DFT results

r2SCAN run on Rh4Zn3Sn (P4/mmm) finished: ε″ (interband, 3 eV) = 11, ε″ (interband, 5 eV) = 4.1
r2SCAN run on orthorhombic Pt3B (Imm2, No. 44) finished: plasma frequency ω_p = 6.17 eV, Fermi-surface rms average of v_F = 6.95 ×10⁵ m/s, product of electrical resistivity ρ and carrier mean free path λ = 9.31 ×10⁻¹⁶ Ω m², smallest principal plasma frequency = 5.73 eV, max. plasma freq. = 6.58 eV, resistivity scaling figure of merit ρλ for the best axis = 8.15 ×10⁻¹⁶ Ω m²
r2SCAN run on monoclinic IrPtLi4O6 (C2, No. 5) finished: hull distance = 28 meV atom⁻¹, cohesive energy = 4.51 eV/atom, calculated density = 7.65 g/cc, formation energy E_f calculated with spin–orbit coupling (SOC) = -1.521 eV/atom, binding energy per atom relative to free atoms (SOC included) = 4.43 eV/atom
r2SCAN+U run on rhombohedral VMn6O12 (R-3, No. 148) finished: EFG V_zz (Mn) = 1.41 ×10²¹ V/m², asymmetry parameter of the electric field gradient at Mn = 0.61, absolute value of the nuclear quadrupole coupling constant of manganese = 11.2 MHz, highest pure quadrupole resonance frequency of manganese = 3.16 MHz, EFG V_zz (V) = 0.62 ×10²¹ V/m², asymmetry parameter of the electric field gradient at V = 0.00
r2SCAN+rVV10 run on monoclinic PrLaNa2S4 (P2/m, No. 10) finished: electron effective mass along a direction 18° from [001] = 0.59 m₀, b-axis electron effective mass = 0.60 m₀, effective mass of electrons at an angle of 18° to the normal of the (100) plane = 0.69 m₀
r2SCAN+U shifted to the HSE06 gap run on orthorhombic SnNiNa2F8 (Cmmm, No. 65) finished: threshold energy for direct absorption of 1 per micrometer = 5.70 eV, theoretical absorption onset relative to the band gap = 0.73 eV, threshold energy for direct absorption of 10 per micrometer = 8.12 eV, α_dir(589 nm) = 0.00 per μm, theoretical maximum power conversion efficiency of a 0.5 μm thick solar cell from direct absorption = 0.0 %
HSE06 run on monoclinic BaNaBSe3 (C2/m, No. 12) finished: theoretical minimum direct band gap = 2.84 eV, theoretical energy gap including spin-orbit interaction = 2.60 eV
r2SCAN+rVV10 run on monoclinic PuPbRb2S4 (P2/m, No. 10) finished: largest magnetic moment from the spin density integrated over an atomic sphere = 4.10 μ_B
r2SCAN run on tetragonal Pt4TiSc3 (I4/mmm, No. 139) finished: ε″ (interband, 0.5 eV) = 87, ε″ (interband, 0.75 eV) = 29, ε″ (interband, 1 eV) = 22, ε″ (interband, 1.25 eV) = 17, ε″ (interband, 1.5 eV) = 13, ε″ (interband, 2 eV) = 7.3
r2SCAN run on VMnRu2 (P4/mmm) finished: shear modulus of elasticity = 123 GPa, E-modulus = 314 GPa, Poisson's coefficient ν = 0.28, calculated density = 9.56 g/cc, K = 240 GPa, universal anisotropy index A^U = 0.27
r2SCAN run on trigonal CuEuTeO6 (P-31c, No. 163) finished: net spin moment = 0.0 μB per atom
r2SCAN+rVV10 run on monoclinic RuRb2Cl2F4 (C2/m, No. 12) finished: m_e*[100] = 6.9 m₀, b-axis electron effective mass = 8.2 m₀
r2SCAN run on monoclinic ScYCa2S4 (P2/m, No. 10) finished: formation energy from the elements = -2.3 eV/atom
r2SCAN run on LaIr3B2 (P6/mmm) finished: mean Bader effective charge Q_B of La = 1.56 e, mean Bader effective charge Q_B of Ir = -0.53 e, mean Bader effective charge Q_B of B = 0.01 e
r2SCAN run on Heusler InPd2Y finished: elastic constant C11 = 149 GPa, elastic constant C12 = 95.6 GPa, elastic constant C44 = 40.0 GPa
r2SCAN run on tetragonal Pt4NiLa2As3 (P-4m2, No. 115) finished: plasma frequency ω_p = 2.58 eV, Fermi-surface rms average of v_F = 2.80 ×10⁵ m/s, product of electrical resistivity ρ and carrier mean free path λ = 22.6 ×10⁻¹⁶ Ω m², smallest principal plasma frequency = 1.23 eV, max. plasma freq. = 3.04 eV, resistivity scaling figure of merit ρλ for the best axis = 16.4 ×10⁻¹⁶ Ω m²